Computed values

formula; symmetry; method; calculated band gap [eV]
LaBN2; R-3c; r2SCAN meta-GGA; 2.43
O9Si2V2; P-3m1; DD-r²SCANH; 6.98